DFT results

With r2SCAN, we obtain for InGa₃O₆ [Cm] a mean on-site interatomic force constant (IFC) for In of 283 N/m, a mean on-site interatomic force constant (IFC) for Ga of 322 N/m and a mean on-site interatomic force constant (IFC) for O of 240 N/m.

With r2SCAN, we obtain for Pr₂Mn₂O₃Se₂ [I4/mmm] a mean on-site interatomic force constant (IFC) for Pr of 188 N/m, a mean on-site interatomic force constant (IFC) for Mn of 100 N/m, a mean on-site interatomic force constant (IFC) for O of 152 N/m and a mean on-site interatomic force constant (IFC) for Se of 80 N/m.

With r2SCAN, we obtain for Ca2GaAlO5 [Ima2] a mean on-site interatomic force constant (IFC) for Ca of 156 N/m, a mean on-site interatomic force constant (IFC) for Ga of 373 N/m, a mean on-site interatomic force constant (IFC) for Al of 289 N/m and a mean on-site interatomic force constant (IFC) for O of 215 N/m.

With r2SCAN+rVV10, we obtain for K₄BeP₂ [R-3m] a mean on-site interatomic force constant (IFC) for K of 28 N/m, a mean on-site interatomic force constant (IFC) for Be of 158 N/m and a mean on-site interatomic force constant (IFC) for P of 104 N/m.

With r2SCAN+rVV10, we obtain for Tl₄SiS₄ [Cc] a mean on-site interatomic force constant (IFC) for Tl of 33 N/m, a mean on-site interatomic force constant (IFC) for Si of 288 N/m and a mean on-site interatomic force constant (IFC) for S of 112 N/m.

With r2SCAN+U, we obtain for WMo₂O₆ [P4₂/mnm] a mean on-site interatomic force constant (IFC) for W of 549 N/m, a mean on-site interatomic force constant (IFC) for Mo of 344 N/m and a mean on-site interatomic force constant (IFC) for O of 230 N/m.

Calculations on Sr3Rh2O6 [R-3c] with r2SCAN yield a mean on-site interatomic force constant (IFC) for Sr of 121 N/m, a mean on-site interatomic force constant (IFC) for Rh of 401 N/m and a mean on-site interatomic force constant (IFC) for O of 163 N/m.

Calculations on KLiPO₃F·H₂O [P2₁/c] with r2SCAN yield a mean on-site interatomic force constant (IFC) for K of 41 N/m, a mean on-site interatomic force constant (IFC) for Li of 83 N/m, a mean on-site interatomic force constant (IFC) for H of 262 N/m, a mean on-site interatomic force constant (IFC) for P of 1064 N/m, a mean on-site interatomic force constant (IFC) for O of 402 N/m and a mean on-site interatomic force constant (IFC) for F of 195 N/m.

With r2SCAN, we obtain for thorium(IV) phosphide [I-43d] a mean on-site interatomic force constant (IFC) for Th of 150 N/m and a mean on-site interatomic force constant (IFC) for P of 111 N/m.

With r2SCAN, we obtain for BiRuO₄ [C2/c] a mean on-site interatomic force constant (IFC) for Bi of 191 N/m, a mean on-site interatomic force constant (IFC) for Ru of 464 N/m and a mean on-site interatomic force constant (IFC) for O of 193 N/m.

Calculations on Al2TeSe4 [I4/m] with r2SCAN+rVV10 yield a mean on-site interatomic force constant (IFC) for Al of 165 N/m, a mean on-site interatomic force constant (IFC) for Te of 79 N/m and a mean on-site interatomic force constant (IFC) for Se of 127 N/m.

With r2SCAN+rVV10, we obtain for barium disulfide [I4/mcm] a mean on-site interatomic force constant (IFC) for Ba of 77 N/m and a mean on-site interatomic force constant (IFC) for S of 112 N/m.

Calculations on potassium tetrafluoroaluminate [P2₁/m] with r2SCAN yield a mean on-site interatomic force constant (IFC) for K of 55 N/m, a mean on-site interatomic force constant (IFC) for Al of 385 N/m and a mean on-site interatomic force constant (IFC) for F of 148 N/m.

Calculations on monoclinic potassium chlorate [P2₁/m] with r2SCAN yield a mean on-site interatomic force constant (IFC) for K of 36 N/m, a mean on-site interatomic force constant (IFC) for Cl of 819 N/m and a mean on-site interatomic force constant (IFC) for O of 273 N/m.

Calculations on niobium dioxyfluoride [Cc] with r2SCAN yield a mean on-site interatomic force constant (IFC) for Nb of 532 N/m, a mean on-site interatomic force constant (IFC) for O of 236 N/m and a mean on-site interatomic force constant (IFC) for F of 101 N/m.

With r2SCAN, we obtain for Al₂CrS₄ [I-4] a mean on-site interatomic force constant (IFC) for Al of 208 N/m, a mean on-site interatomic force constant (IFC) for Cr of 109 N/m and a mean on-site interatomic force constant (IFC) for S of 153 N/m.